With r2SCAN, from the optical spectrum, we obtain for Ca3YSi4 [Pmm2] a ħω_p (Drude) of 2.36 eV. With r2SCAN, from the optical spectrum, we obtain for anti-ThCr2Si2-type La2BiO2 a ħω_p (Drude) of 4.13 eV. Calculations on TiW2Os [F-43m] with r2SCAN, from the optical spectrum yield a ħω_p (Drude) of 3.39 eV. Calculations on Ir2B3 [P63/mmc] (wavelength: 633, thickness: 10) with r2SCAN, from the optical spectrum yield a ħω_p (Drude) of 4.69 eV. Calculations on PrNdTe2 [R3m] with r2SCAN+rVV10, from the optical spectrum yield a ħω_p (Drude) of 1.94 eV. Calculations on K2In2BiAs [P4mm] with r2SCAN+rVV10, from the optical spectrum yield a ħω_p (Drude) of 3.97 eV. With r2SCAN, from the optical spectrum, we obtain for Sr4Ni3H12 [Im-3m] a ħω_p (Drude) of 3.17 eV. With r2SCAN+rVV10, from the optical spectrum, we obtain for ScZr7N8 [P-6m2] a ħω_p (Drude) of 3.86 eV.